First-principles data

formula; symmetry; case; functional; result
SrCuTeO6; P-31m; -; PBEsol; "density of states within about 0.4 eV of the Fermi level 0.397 states/eV per atom; spin polarisation near the Fermi level 20.11 %; largest spin moment on one atom 0.143 μB; energy relative to the P312 order 231.7 meV/atom"
Sn8GePb7; P-4; at 0.5 GPa; LAK; density of states within about 0.4 eV of the Fermi level 0.148 states/eV per atom
FeCoB2; P21/m; P21/m order with 40% unlike pairs; HSE06; "density of states within about 0.4 eV of the Fermi level 0.206 states/eV per atom; spin polarisation near the Fermi level -13.84 %; largest spin moment on one atom 2.159 μB"
intermetallic NiAg2Cu2Ir2; P1; ordered P1 structure with 46% unlike-atom pairs; HSE06; density of states within about 0.4 eV of the Fermi level 0.458 states/eV per atom
Cr4AgZnTe8 (chromium silver zinc telluride); F-43m; -; PBEsol; "density of states within about 0.4 eV of the Fermi level 0.293 states/eV per atom; spin polarisation near the Fermi level 43.68 %; shear modulus (Hill average) 18.19 GPa; Young's modulus (Hill average) 49.66 GPa; elastic constant C11 84.81 GPa; elastic constant C12 49.73 GPa"
intermetallic Hf4NiPd7Pb4; P-43m; -; r2SCAN+rVV10; density of states within about 0.4 eV of the Fermi level 0.402 states/eV per atom
Fe3B (iron boride); Pnma; -; HSE06; "density of states within about 0.4 eV of the Fermi level 0.248 states/eV per atom; spin polarisation near the Fermi level -23.90 %; largest spin moment on one atom 2.923 μB"
TaPtSi (tantalum platinum silicide); Pnma; -; r2SCAN+D3(BJ)-ATM+SOC; density of states within about 0.4 eV of the Fermi level 0.478 states/eV per atom
Cr2ZrS4; C2/m; spins alternating (100) planes; PBEsol; "density of states within about 0.4 eV of the Fermi level 0.545 states/eV per atom; largest spin moment on one atom 2.647 μB; energy relative to the ferromagnetic start 27.93 meV per Cr atom"
Mn3Fe3Pt2Ni4; P2/m; -; OFR2; "density of states within about 0.4 eV of the Fermi level 0.720 states/eV per atom; spin polarisation near the Fermi level -28.26 %; largest spin moment on one atom 3.531 μB"
CuClI; P-1; ordered P-1 structure with 62% unlike-atom pairs; PBEsol; "density of states within about 0.4 eV of the Fermi level 0.555 states/eV per atom; energy relative to the P-1 order with 54% unlike pairs 15.97 meV/atom"
Pt3CuZn4; Cmcm; -; PBEsol; density of states within about 0.4 eV of the Fermi level 0.256 states/eV per atom